First-principles data

the reaction Hf(NH2)Cp2Cl2* → HfCp2Cl2* + NH2* on Hf/N-terminated HfN(100) by harmonic transition-state theory on r2SCAN+rVV10//rev-vdW-DF2 (remark: the same calculation in rev-vdW-DF2 missed its lab check on barriers) -> log10 of the reverse rate constant in s⁻¹ at 300 °C, per site at unit coverages 7.1
Ga-Zn-O in the amorphous phase (Ga:Zn at. ratio 1:5), O atom (bonded to 2 Ga and 1 Zn; 3.05 Å from the defect) at interstitial H (charge -1; as H on metal; nearest metals Zn at 1.6 Å, Zn at 1.7 Å, Zn at 2.7 Å, Zn at 2.9 Å and Zn at 3.0 Å) by r2SCAN (remark: such values missed their lab check; a learned potential made the glass; usually not the lowest form at this charge; includes a lasting rearrangement of the glass) -> oxygen-17 quadrupolar coupling C_Q 5.69 MHz, η (EFG) 0.82
CoSi (cobalt monosilicide) (space group P2_13), freestanding (111) thin film (t = 1.77 nm), [1-21] transport at 300 K, 28 atomic planes, top and bottom surfaces differ, upper one terminated by Co and cut 0.71 Å above the nearest underlying Si plane by PBEsol on rescaled r2SCAN geometries (remark: not checked against measurements; functionals differ widely on its moments) -> ballistic Landauer conductance per unit width at μ − E_F = -0.2 eV 4.62 G₀/nm, ballistic Landauer conductance per unit width at μ − E_F = -0.1 eV 3.69 G₀/nm, ballistic Landauer conductance per unit width at μ − E_F = +0.1 eV 3.04 G₀/nm, ballistic Landauer conductance per unit width at μ − E_F = +0.2 eV 3.29 G₀/nm
a shorted capacitor of tetragonal (P4mm) KNbO3 (001) between Ru-ended RuAl(001) electrodes, 16 cation planes thick, ending in NbO2 below and KO above, CsCl-type RuAl strained to fit the film, abrupt single-domain model, polarized away from the top interface by r2SCAN+rVV10 (remark: not checked against measurements) -> mean bulk cation–anion polar displacement along the out-of-plane direction 0.14 Å
F-terminated m-HfO2(-111) (18.3 F nm⁻²), reaction Hf* + F* + HCOOH(g) → Hf(HCOO)* + HF(g) at a top Hf atom (originally bonded to 6 F; already out on the surface, 6.3 Å from its lattice site), on a reconstructed surface, cell area 1.31 nm² by rev-vdW-DF2//r2SCAN+rVV10 (remark: not checked against measurements; includes a rearrangement of the surface; the surface has many rebuilt forms, and lower ones may exist; the surface is metastable, as it has a lower form) -> ligand uptake energy (negative = exothermic) 0.00 eV
monoclinic zirconium(IV) oxide (space group P2_1/c), Ga-for-Zr substitution adjacent to a Nb-for-Zr substitution (GaZr–NbZr), charge 0, atom: Ga with 6 O at 1.92 to 2.21 Å, part of the defect by PBEsol ΔSCF on r2SCAN geometries (remark: such values missed their lab check, which had only other elements) -> Ga 2p BE shift referenced to the gallium-on-zirconium defect with charge -1 0.13 eV
short-circuited RuAl(110)/Hf0.5Zr0.5O2(001)/RuAl(110) capacitor with a ferroelectric Pca2_1 film, 8 cation planes thick, ordered alloy, CsCl-type RuAl strained to fit the film, abrupt single-domain model, polarization counted from cubic fluorite, with 1/2 F added for each outermost cation at its top interface, polarized toward the top interface, planes counted from the interface that the polarization points away from by r2SCAN+rVV10 (remark: not checked against measurements) -> DOS(E_F) of cation plane 1 0.059 per eV per cation, DOS(E_F) of cation plane 2 0.0031 per eV per cation, DOS(E_F) of cation plane 3 0.00022 per eV per cation, DOS(E_F) of cation plane 4 1.5e-05 per eV per cation, DOS(E_F) of cation plane 5 2.1e-05 per eV per cation, DOS(E_F) of cation plane 6 0.00029 per eV per cation
amorphous SiO2 with a surface OH density of 4.1 nm⁻², etch step (*O)3SiF + ClF3(g) → (*O)2SiF2 + *OClF2 (ClF3 breaking the Si-O back bond), at the silicon atom that originally has one 1.59 Å Si-F bond and 1.60, 1.61 and 1.63 Å Si-O bonds, losing the 1.63 Å bond, 1.45 nm² per cell by RPBE//r2SCAN+rVV10 (remark: not checked against measurements; one patch of a glass that a learned potential made; one site of one small amorphous model; the reference surface relaxed to a lower form; the surface is metastable, as it has a lower form) -> reaction energy ΔE at the best site identified (product minus isolated reactants) -1.41 eV
gas-phase protolysis transition state [TaI5···(CH3)3CNH2]‡ leading to Ta((CH3)3CNH)I4 + HI, on the singlet surface by ωB97X-D3(BJ) -> length of the breaking Ta–I bond 3.13 Å, Mayer bond order (MBO) of the Ta–I bond being broken 0.49, length of the breaking H–N bond 1.68 Å, Mayer bond order (MBO) of the H–N bond being broken 0.13, length of the forming Ta–N bond 2.03 Å, Mayer bond order of the forming Ta-N bond 1.02
α-Al2O3 (space group R-3c), C on O's site next to Ge on Al's site, in its lowest form at each charge by HSE06 (remark: the supercell may bias an open shell's anisotropy; not checked against measurements) -> thermodynamic transition level ε(0/-1) relative to the valence band maximum at a hydrostatic volumetric strain of -1.5% 4.484 eV, thermodynamic transition level ε(0/-1) relative to the valence band maximum at a hydrostatic volumetric strain of +1.5% 4.382 eV, thermodynamic transition level ε(0/-1) relative to the valence band maximum under -2% biaxial strain in the (001) plane 4.500 eV, thermodynamic transition level ε(0/-1) relative to the valence band maximum under +2% biaxial strain in the (001) plane 4.167 eV, ε(0/-1) − E_VBM for the lowest-energy orientation under [100] uniaxial stress at -1% strain 4.441 eV, ε(0/-1) − E_VBM for the lowest-energy orientation under [100] uniaxial stress at +1% strain 4.378 eV
In-Ga-O in the amorphous phase (In:Ga at. ratio 2:1), O atom (bonded to 2 In and 1 Ga; 2.48 Å from the defect) at an O vacancy (charge +2; the missing O was bonded to 4 In; nearest metals In at 2.3 Å, In at 2.3 Å, In at 2.5 Å, In at 2.7 Å and Ga at 3.8 Å) by HSE06 on r2SCAN geometries (remark: such values missed their lab check; a learned potential made the glass) -> oxygen-17 quadrupolar coupling C_Q 5.47 MHz
adsorbate-free β-phase Ga2O3(010), ordered monolayer of the phosphonic acid C18H39O3P (R-PO(OH)2 → RPO3H* + H*, R = octadecyl, H* on a surface anion), molecular coverage 4.37 nm⁻², 3 per periodic cell by rev-vdW-DF2 (remark: this kind of calculation missed its lab check; protons moved, so the layer isn't quite the equation's product) -> monolayer height, measured from the uncoated surface's highest atom to the molecules' highest atom with H omitted 21.1 Å
substitutional Zr at the Ir site 0.6 Å below the Si-terminated IrSi(011) surface, indexed with b < a < c, Zr off-site after relaxation by rev-vdW-DF2 (remark: this method missed its lab check on pure metals; reference state: a whole plane shifted sideways, so it may depend on the slab's size) -> E_seg (vs. equivalent site 3.5 Å deep, negative when this site is preferred) -0.17 eV
TiSi (space group Pnma), Fe on Ti's site by RPBE on r2SCAN geometries (remark: not checked against measurements) -> Fe impurity formation energy, referenced to bulk Fe and bulk Ti 2.06 eV
Mo(cyclo[CCHCHCHCHCH])* dissociation on Si-terminated Mo5Si3(110) (forming Mo* + cyclo[CCHCHCHCHCH]*) by optB88-vdW//rev-vdW-DF2 (remark: the same calculation in rev-vdW-DF2 missed its lab check; DFT didn't follow the whole path; the saddle is mainly another motion than the bond's breaking) -> activation energy from the adsorbed reactant 2.06 eV
RhSi (space group Pnma), Y on Rh's site, rich limits set by the pure elements or spontaneous vacancies, ignoring other compounds by RPBE on r2SCAN geometries (remark: not checked against measurements; may not be converged with the cell's size) -> Y impurity formation energy in the Rh-rich limit, referenced to bulk Y 2.50 eV, Y impurity formation energy in the Si-rich limit, referenced to bulk Y 0.92 eV